AuCu2 (No. 141)
functional: v2-sregTM
electronic density of states near the Fermi level (within about 0.4 eV): 0.283 states/eV per atom

BaCu4P2(110) surface (No. 12), 11.4 Å thin film
functional: r2SCAN+SOC
vacuum work function: 4.44 eV

MgHfN2 (No. 43)
functional: hybrid DFT (HSE06)
lattice constant a: 6.808 angstrom
b lattice parameter: 6.810 angstrom
c-axis lattice parameter: 9.625 angstrom
density: 6.872 g/cm³
mean nearest-neighbor separation: 2.066 angstrom
mean separation ⟨d⟩ between magnesium and its 4 closest neighbors: 2.124 angstrom

cobalt (Co), (0001)-cut slab, thickness ~10 Å, Rh replacing the outermost Co atoms
functional: DFT (r2SCAN)
magnetic moment per atom: 1.44 μB/atom

MoNiCu(11-20) surface (No. 187), 10.2 Å thin film
functional: DFT (LDA)
vacuum work function: 5.33 eV

Sc4RhAu2Ag (No. 166)
functional: r2SCAN+SOC
electronic density of states near the Fermi level (within about 0.2 eV): 0.646 states/eV per atom

Ta5VMo4 (No. 123)
functional: DFT-PBEsol
lowest Γ-point phonon frequency excluding acoustic modes (imaginary reported as negative): 43.93 1/cm

yttrium indium oxide (YInO3) (No. 62), (001) face, 10.9 Å thin film
functional: SG4
valence band maximum below the vacuum level: 5.47 eV

Cs2SnCl2I2 (I4/mmm), (100) surface, 11.1 Å film
functional: DFT (r2SCAN)
valence band maximum below the vacuum level: 5.13 eV

LaPd4Al (Cmmm), Sc substituting for La, 1 in 6
functional: DFT (r2SCAN)
energy of substitution: 1.08 eV

HfTiInN(11-20) surface (No. 164), 7.9 Å thin film
functional: optB88-vdW
remark: doubtful: it includes the strain energy of another functional's geometry
E_surf: 1.89 J/m2

InAl2P2As (No. 186), Ge_As, 1 out of 8
functional: DFT (LDA)
remark: doubtful: it includes the strain energy of another functional's geometry
energy of substitution: 1.06 eV

CoPt4Cu5(001) surface (No. 2), 11.3 Å thin film
functional: DFT-PBEsol
vacuum work function: 5.14 eV

FeCr2O4 (Cmcm), neutral O vacancy (next to 3 Cr and 2 Fe), 42-atom cell, from the pure elements
functional: DFT-PBEsol
E_f: 3.70 eV

Au6In2Sn (No. 12), neutral V_In, 27-atom supercell
functional: BEEF-vdW
electronic density of states near the Fermi level (within about 0.4 eV): 0.316 states/eV per atom

hcp Ba (P63/mmc), (0001) surface, 3.6 Å film
functional: DFT-PBEsol
electronic density of states near the Fermi level (within about 0.2 eV): 4.296 states/eV per atom

SrMg2Pt(11-20) surface (No. 160), 13.8 Å thin film
functional: DFT (LDA)
remark: doubtful
electronic density of states near the Fermi level (within about 0.2 eV): 0.542 states/eV per atom

orthorhombic perovskite SrNbO3(100) surface, 5.7 Å thin film
functional: hybrid DFT (HSE06)
remark: doubtful
electronic density of states near the Fermi level (within about 0.2 eV): 0.296 states/eV per atom

ferroelectric LiTaO3 (R3c), Rh substituting for Li, 1 in 8
functional: DFT-PBEsol
energy of substitution: 5.57 eV

Ba4AsSe2 (No. 63)
functional: vdW-DF-cx
electronic density of states near the Fermi level (within about 0.4 eV): 0.536 states/eV per atom

AuAsO4(100) surface (No. 82), 15.1 Å thin film
functional: PBEsol+D3(BJ)
remark: doubtful: it includes the strain energy of another functional's geometry
E_surf: 0.48 J/m2

V3IrRh (No. 65)
functional: MS-PBEl
remark: doubtful: it includes the strain energy of another functional's geometry
ΔE_f: -0.31 eV atom⁻¹

Sc5BiSe4 (No. 71)
functional: BEEF-vdW
calculated energy gap: 0.00 eV

MoCr8 (No. 139)
functional: PET-OMat-S (machine-learned potential)
second-order elastic constant C44: 93.00 GPa
Poisson's ratio (Voigt–Reuss–Hill average): 0.270
v_L (polycrystal): 6.765 km/s
transverse wave speed c_T in a polycrystalline solid: 3.799 km/s
θ_D from elastic constants: 548.4 K